PBE+D3(BJ) predicts that HgSnSe₃ [P3m1, no. 156] (uniaxial strain ∥ [112̄0]: +3.6%) has an atomic volume of 25.5 Å3/atom.

LDA predicts that ordered Si₀.₅Ge₀.₂₅Sn₀.₂₅ [Pmma, no. 51] (uniaxial strain ∥ [100]: -0.8%) has a density of electronic states g(E) within roughly 0.2 eV on either side of the Fermi level of 0.135 states/eV per atom, an E(ε) − E(0) of 0.570 meV per atom and an applied uniaxial stress (σ > 0 for tension) of -0.721 GPa.

MACE-MPA-0 (machine-learned potential) predicts that Hf₂SnO₆ [Immm, no. 71] has an atomic volume of 11.0 Å3/atom.

LDA gives PdAu3 [P-6m2] a compression modulus of 197 GPa.

LDA predicts that PbCdTe₂ [P3m1, no. 156] (pressure: 1.5 GPa) has a cell parameter a of 4.423 Å, a c of 8.525 Å, a theoretical density of 6.609 g/cc, an average nearest-neighbor distance of 2.801 Å, a shortest bond length from Te to its first coordination sphere of 2.718 Å and a maximum distance from Te to its first-shell neighbors of 2.989 Å.

PET-OMAD-S (machine-learned potential) gives TaSi₃C₃Sn [Pmm2, no. 25] a formation energy of 0.29 eV/atom.

PBE0@PBE gives Ba2LaSbO6 [R-3] (+2% biaxial strain in the (0001) plane, other dimensions held) a calculated Eg^dir of 6.016 eV.

GLLB-SC gives a sheet of InSe a me* of 0.21 m_0.